Computed values

monoclinic V2CuSe4 (Pm) | HSE06 | calculated energy gap 0.00 eV
ZrTeS (P63mc) | r2SCAN+rVV10 | occupied S 3p band centre relative to E_F -4.08 eV
Heusler AlZrNi2 | r²SCAN | Ni–Al nearest-neighbor distance 2.63 Å | Ni–Zr nearest-neighbor distance 2.63 Å
monoclinic GdRb3O3 (C2/m) | r2SCAN+rVV10 | calculated energy gap 2.35 eV
orthorhombic In5Pd2La (Immm) | r²SCAN | Pd–In nearest-neighbor distance 2.66 Å | La–Pd nearest-neighbor distance 3.41 Å
tetragonal Ag3YLa2 (P4/mmm) | r²SCAN | electronic DOS at the Fermi energy 0.74 per eV per atom
monoclinic VMnTlF6 (C2) | r2SCAN+U | vanadium electric field gradient (V_zz) 7.61 ×10²¹ V/m² | vanadium electric field gradient (EFG) asymmetry parameter 0.61 | magnitude of the V quadrupole coupling constant 9.57 MHz | max. NQR freq. (V) 1.97 MHz
pseudocubic Si3P4 (P-43m) | r²SCAN | mean net atomic charge of Si from Bader analysis 1.99 e | mean net atomic charge of P from Bader analysis -1.49 e
trigonal RuMgRbBr6 (P312) | r2SCAN+rVV10 | energy above the convex hull 57 meV/atom | cohesive energy 3.18 eV/atom | density 3.92 g/cm^3
tetragonal GaMg2CuS4 (I-42m) | r²SCAN | pressure derivative of the band gap 74.8 meV/GPa | calculated ∂E_g/∂(ln V) -5.24 eV | calculated rate of change of the minimum vertical gap with the natural logarithm of volume -5.24 eV | B 70.1 GPa
C12H28Cs2MgN12O22 (P-1) | r2SCAN+rVV10 | stiffness matrix element C11 26.4 GPa | stiffness matrix element C12 16.9 GPa | stiffness matrix element C13 15.1 GPa | stiffness matrix element C22 65.5 GPa | stiffness matrix element C23 42.5 GPa | stiffness matrix element C33 70.0 GPa
orthorhombic RhScSr2O5 (Cmc2_1) | r²SCAN | energy above the convex hull 117 meV/atom | cohesive energy 5.68 eV/atom | density 5.55 g/cm^3